First-principles data

BLYP gives a (110)-oriented CuScY surface in No. 107 (14.1 Å thin film) a theoretical band gap of 0.00 eV.